{"compound": "spinel CdIn₂O₄", "space_group": "Fd3̄m", "system": "v_Cd (q = 0), 28-atom supercell, elemental reference states", "method": "GGA-PBEsol", "formation energy [eV]": 5.85}
{"compound": "BiVP₂Br₂", "space_group": "Pm", "system": "Va_Br (q = 0) (2-fold site), 24-atom supercell, elemental reference states", "method": "PBE+D3(BJ)", "formation energy [eV]": 1.69}
{"compound": "TiSiC₂", "space_group": "P3m1", "system": "v_C (q = 0) (site 1 of 8), 48-atom supercell, elemental reference states", "method": "LAK", "remark": "doubtful: it includes the strain energy of another functional's geometry", "formation energy [eV]": 1.59}
{"compound": "AlCu", "space_group": "P1̄", "system": "v_Al (q = 0) (next to 6 Al and 6 Cu), supercell size: 30 atoms, chemical potential limit: Al-rich", "method": "LAK", "remark": "doubtful: it includes the strain energy of another functional's geometry", "formation energy [eV]": 1.15}
{"compound": "TaW₂MoN₄", "space_group": "P3m1", "system": "W_Mo (q = 0), 32-atom supercell, elemental reference states", "method": "PET-MAD-S 1.6 (machine-learned potential)", "formation energy [eV]": 0.34}
{"compound": "Si₈CGe₇", "space_group": "P1", "system": "Si_Ge (q = 0) (site 2 of 4), 32-atom supercell, elemental reference states", "method": "r²SCAN", "formation energy [eV]": 0.00}
{"compound": "tetragonal HfO₂", "system": "v_O (q = 0), supercell size: 48 atoms, chemical potential limit: O-rich", "method": "MACE-MPA-0+D3(BJ) (machine-learned potential)", "formation energy [eV]": 4.28}
{"compound": "SnGe₂SeTe₂", "space_group": "Cm", "system": "v_Te (q = 0) (site 2 of 2), 24-atom supercell, elemental reference states", "method": "r²SCAN", "formation energy [eV]": 1.96}
{"compound": "CdInAlO4", "space_group": "R3m", "system": "neutral In-on-Al antisite, 28-atom cell, from the pure elements", "method": "SevenNet-l3i5 (machine-learned potential)", "formation energy [eV]": 3.66}
{"compound": "Si₂CGe", "space_group": "Pmm2", "system": "Geᵢ (q = 0), 32-atom supercell, elemental reference states", "method": "r²SCAN", "remark": "doubtful: it includes the strain energy of another functional's geometry", "formation energy [eV]": 1.34}
{"compound": "zinc-blende InAs", "system": "As_In (q = 0), supercell size: 32 atoms, chemical potential limit: As-rich", "method": "MACE-MPA-0+D3(BJ) (machine-learned potential)", "formation energy [eV]": 1.15}
{"compound": "Ag4Br3Cl", "space_group": "Pm-3m", "system": "neutral Br vacancy, 32-atom cell, from the pure elements", "method": "PET-MAD-S 1.6+D3(BJ) (machine-learned potential)", "formation energy [eV]": 1.64}
{"compound": "Ti₄Co₇Ge₆", "space_group": "Im3̄m", "system": "Ge_Co (q = 0) (4-fold site), 34-atom supercell, elemental reference states", "method": "MACE-MPA-0 (machine-learned potential)", "formation energy [eV]": 1.29}
{"compound": "YLuO₃", "space_group": "R32", "system": "v_O (q = 0) (site 2 of 2), 30-atom supercell, elemental reference states", "method": "revTPSS", "remark": "doubtful: it includes the strain energy of another functional's geometry", "formation energy [eV]": 6.58}
{"compound": "La₂O₃", "space_group": "C2/m", "system": "v_La (q = 0), biaxially strained by -2.4% in the (101̄0) plane, supercell of 30 atoms, oxygen-rich", "method": "GGA-PBEsol", "remark": "doubtful: it includes the strain energy of another functional's geometry", "formation energy [eV]": 3.75}
{"compound": "GeSiCSn", "space_group": "P3m1", "system": "Sn_Ge (q = 0), 36-atom supercell, elemental reference states", "method": "PET-MAD-S 1.6 (machine-learned potential)", "formation energy [eV]": 1.08}